Computed values

According to r2SCAN, KTaO3 (space group No. 221) (cubic perovskite structure, in tension along [110], other stresses relaxed) (remark: run without spin, though a magnetic state lies lower at the highest stress; past the first instability in r2SCAN) has a transverse strain (perpendicular to the load and to [001], at 45% tensile strain) of -4.8 %.
According to r2SCAN+rVV10, Sb2Te3 (space group No. 166) (tetradymite structure, in tension along [2-1-10], other stresses relaxed) has a transverse strain (along [01-10], at 1% tensile strain) of -0.2 %, a transverse strain (along [01-10], at 2.5% tensile strain) of -0.6 % and a transverse strain (along [01-10], at 5% tensile strain) of -1.3 %.
According to r2SCAN, Al3Sc (space group No. 221) (L12 structure, under a constant hydrostatic pressure of 8 GPa, in tension along [111], other stresses relaxed, stress and strain counted from the hydrostatic state) has a transverse strain (along [1-10], at 15% tensile strain) of -1.5 %, a transverse strain (along [1-10], at 17.5% tensile strain) of -1.7 %, a transverse strain (along [1-10], at 20% tensile strain) of -1.8 %, a transverse strain (along [1-10], at 22.5% tensile strain) of -2.0 %, a transverse strain (along [1-10], at 25% tensile strain) of -2.1 % and a transverse strain (along [1-10], at 27.5% tensile strain) of -2.1 %.
At the r2SCAN level, an ordered substitutional alloy with Si occupying 1/8 of the In sites in InP (space group No. 216) (neutral In7SiP8 cell of symmetry F-43m, in tension along [111], other stresses relaxed) shows a transverse strain (along [1-10], at 15% tensile strain) of -2.8 %, a transverse strain (along [1-10], at 15.6% tensile strain) of -2.8 %, a transverse strain (along [1-10], at 16.2% tensile strain) of -2.8 %, a transverse strain (along [1-10], at 17.5% tensile strain) of -2.9 %, a transverse strain (along [1-10], at 20% tensile strain) of -2.8 % and a transverse strain (along [1-10], at 22.5% tensile strain) of -2.8 %.
At the r2SCAN level, CoAl (space group No. 221) (under a constant hydrostatic pressure of 4 GPa, in tension along [100], other stresses relaxed, stress and strain counted from the hydrostatic state) (remark: run without spin, though a magnetic state lies lower at the highest stress) shows a transverse strain (perpendicular to the load and to [010], at 1% tensile strain) of -0.3 %, a transverse strain (perpendicular to the load and to [010], at 2.5% tensile strain) of -0.7 %, a transverse strain (perpendicular to the load and to [010], at 5% tensile strain) of -1.4 %, a transverse strain (perpendicular to the load and to [010], at 7.5% tensile strain) of -2.2 %, a transverse strain (perpendicular to the load and to [010], at 10% tensile strain) of -2.9 % and a transverse strain (perpendicular to the load and to [010], at 12.5% tensile strain) of -3.6 %.
According to r2SCAN, an ordered alloy with Al on 1 of 16 Ge sites in Ge (space group Fd-3m) (neutral Ge15Al cell of symmetry F-43m, in tension along [111], other stresses relaxed) has a transverse strain (along [1-10], at 15% tensile strain) of -1.8 %, a transverse strain (along [1-10], at 17.5% tensile strain) of -1.8 %, a transverse strain (along [1-10], at 18.6% tensile strain) of -2.0 %, a transverse strain (along [1-10], at 20% tensile strain) of -2.0 % and a transverse strain (along [1-10], at 22.5% tensile strain) of -2.4 %.
According to r2SCAN, W5Si3 (space group No. 140) (W5Si3-type structure, in tension along [001], other stresses relaxed) has a transverse strain (along [100], at 1% tensile strain) of -0.2 %, a transverse strain (along [100], at 2.5% tensile strain) of -0.6 % and a transverse strain (along [100], at 5% tensile strain) of -1.2 %.
According to r2SCAN, NaCl (space group No. 225) (in tension along [100], other stresses relaxed) has a transverse strain (perpendicular to the load and to [010], at 9.4% tensile strain) of -1.2 % and a transverse strain (perpendicular to the load and to [010], at 10% tensile strain) of -1.3 %.
According to r2SCAN, an ordered substitutional alloy with Si occupying 1/16 of the W sites in W (space group No. 229) (neutral W15Si cell of symmetry Pm-3m, in tension along [100], other stresses relaxed) has a transverse strain (perpendicular to the load and to [010], at 14% tensile strain) of -4.4 %, a transverse strain (perpendicular to the load and to [010], at 15% tensile strain) of -4.8 %, a transverse strain (perpendicular to the load and to [010], at 16.2% tensile strain) of -5.3 % and a transverse strain (perpendicular to the load and to [010], at 17.5% tensile strain) of -5.8 %.
According to r2SCAN, SiC (space group P63mc) (6H polytype, in tension along [0001], other stresses relaxed) has a transverse strain (perpendicular to the load and to [2-1-10], at 15% tensile strain) of -0.4 %, a transverse strain (perpendicular to the load and to [2-1-10], at 15.7% tensile strain) of -0.4 %, a transverse strain (perpendicular to the load and to [2-1-10], at 16.2% tensile strain) of -0.4 %, a transverse strain (perpendicular to the load and to [2-1-10], at 16.9% tensile strain) of -0.4 % and a transverse strain (perpendicular to the load and to [2-1-10], at 17.5% tensile strain) of -0.3 %.
According to r2SCAN, an ordered alloy with Cu on 1 of 16 Ru sites in Ru (space group P63/mmc) (neutral Ru15Cu cell of symmetry P-6m2, in tension along [0001], other stresses relaxed) (remark: run without spin, though a magnetic state lies lower at the highest stress) has a transverse strain (perpendicular to the load and to [2-1-10], at 12.5% tensile strain) of -2.4 %, a transverse strain (perpendicular to the load and to [2-1-10], at 15% tensile strain) of -2.9 % and a transverse strain (perpendicular to the load and to [2-1-10], at 17.5% tensile strain) of -3.3 %.
At the r2SCAN+rVV10 level, HfS2 (space group No. 164) (1T polytype, in tension along [2-1-10], other stresses relaxed) shows a transverse strain (perpendicular to the load and to [01-10], at 1% tensile strain) of -0.2 %, a transverse strain (perpendicular to the load and to [01-10], at 2.5% tensile strain) of -0.5 %, a transverse strain (perpendicular to the load and to [01-10], at 5% tensile strain) of -1.0 %, a transverse strain (perpendicular to the load and to [01-10], at 7.5% tensile strain) of -1.6 %, a transverse strain (perpendicular to the load and to [01-10], at 10% tensile strain) of -2.2 % and a transverse strain (perpendicular to the load and to [01-10], at 12.5% tensile strain) of -3.0 %.
According to r2SCAN, NiGe (space group No. 62) (MnP-type structure, axes b < a < c, in tension along [001], other stresses relaxed) has a transverse strain (along [100], at 8.1% tensile strain) of -2.5 %, a transverse strain (along [100], at 8.5% tensile strain) of -2.6 %, a transverse strain (along [100], at 8.8% tensile strain) of -2.9 %, a transverse strain (along [100], at 9.1% tensile strain) of -3.4 %, a transverse strain (along [100], at 9.4% tensile strain) of -8.1 % and a transverse strain (along [100], at 10% tensile strain) of -8.2 %.
According to r2SCAN, InN (space group No. 186) (wurtzite structure, in tension along [0001], other stresses relaxed) has a transverse strain (along [2-1-10], at 15% tensile strain) of -2.4 %, a transverse strain (along [2-1-10], at 16.3% tensile strain) of -2.3 %, a transverse strain (along [2-1-10], at 16.9% tensile strain) of -2.3 %, a transverse strain (along [2-1-10], at 17.5% tensile strain) of -2.3 %, a transverse strain (along [2-1-10], at 18.1% tensile strain) of -2.2 % and a transverse strain (along [2-1-10], at 18.8% tensile strain) of -2.1 %.
According to r2SCAN, CdSe (space group No. 216) (in tension along [110], other stresses relaxed) has a transverse strain (perpendicular to the load and to [001], at 1% tensile strain) of 0.0 %, a transverse strain (perpendicular to the load and to [001], at 2.5% tensile strain) of 0.1 %, a transverse strain (perpendicular to the load and to [001], at 5% tensile strain) of 0.3 %, a transverse strain (perpendicular to the load and to [001], at 7.5% tensile strain) of 0.5 %, a transverse strain (perpendicular to the load and to [001], at 10% tensile strain) of 0.9 % and a transverse strain (perpendicular to the load and to [001], at 12.5% tensile strain) of 1.3 %.